Computed values

perovskite BaTiO3 with 1 Y for Ti and 1 Nb for Ti in 8 formula units, lowest arrangement found, stress-free, space group Cm, pseudocubic axes a ≤ b ≤ c by LDA (remark: not checked against measurements; the cell is polar, so this may be a frozen ferroelectric's response; includes local shifts around the defects) -> ionic polarisation (point-charge model, formal valences) 23.3 μC cm⁻²
rutile-type TiO2–SnO2 superlattice with (100) interfaces, alternating 3 and 1 cation layers, zero stress, space group P2, axes of the ideal rutile cell by r2SCAN+rVV10 (remark: not checked against measurements; functionals disagree on whether it's polar; the cell is polar, so this may be a frozen ferroelectric's response; undoped rutile TiO2 comes out much too soft) -> ionic polarisation (point-charge model, formal valences) 7.2 μC cm⁻²
TiO2:Ga,Sb (rutile, 1 Ga_Ti + 1 Sb_Ti in 8 f.u.), most stable configuration found, fully relaxed cell, orthorhombic Imm2, parent rutile axes with a ≤ b by r2SCAN+rVV10 (remark: not checked against measurements; the cell is polar, so this may be a frozen ferroelectric's response; undoped rutile TiO2 comes out much too soft; includes local shifts around the defects) -> ionic polarisation (point-charge model, formal valences) 6.3 μC cm⁻²
perovskite SrTiO3, (001) film at +3% biaxial strain, space group Ima2, pseudocubic axes a ≤ b by LDA (remark: not checked against measurements; the cell is polar, so this may be a frozen ferroelectric's response; omits the quantum motion that keeps real SrTiO3 non-polar) -> ionic polarisation (point-charge model, formal valences) 29.2 μC cm⁻²
TiO2:Si (rutile, 1 Si_Ti in 8 f.u.), (001) film biaxially strained by +2%, C2 structure, indexed on the parent rutile cell with a ≤ b by LDA (remark: not checked against measurements; functionals disagree on how polar it is; the cell is polar, so this may be a frozen ferroelectric's response; undoped rutile TiO2 comes out much too soft; includes local shifts around the defects) -> ionic polarisation (point-charge model, formal valences) 2.0 μC cm⁻²
perovskite BaTiO3, (111) film at +2% biaxial strain, space group Cm, pseudocubic axes a ≤ b ≤ c by PBEsol (remark: not checked against measurements; the cell is polar, so this may be a frozen ferroelectric's response) -> ionic polarisation (point-charge model, formal valences) 29.1 μC cm⁻²
rutile-phase TiO2 doped substitutionally with 1 Be in place of Ti and interstitially with 2 H per 8 formula units, lowest-energy arrangement identified, zero stress, space group P1, ideal rutile cell setting with a ≤ b by r2SCAN+rVV10 (remark: not checked against measurements; the rutile cell is partly reconstructed; the cell is polar, so this may be a frozen ferroelectric's response; undoped rutile TiO2 comes out much too soft; includes local shifts around the defects) -> ionic polarisation (point-charge model, formal valences) 16.4 μC cm⁻²
TiO2:Al,Mo (rutile, 2 Al_Ti + 1 Mo_Ti in 8 f.u.), most stable configuration found, fully relaxed cell, orthorhombic Imm2, parent rutile axes with a ≤ b by r2SCAN+rVV10 (remark: not checked against measurements; the cell is polar, so this may be a frozen ferroelectric's response; undoped rutile TiO2 comes out much too soft; includes local shifts around the defects) -> ionic polarisation (point-charge model, formal valences) 6.4 μC cm⁻²